Task: estimate the RPBE//rev-vdW-DF2 result for MoO(NH)Cl2* → Mo(NH)Cl2* + O* on the Mo/N-terminated β-Mo2N(001) surface (remark: the program warned about an electronic state).
Answer: E_a from the adsorbed reactant 1.62 eV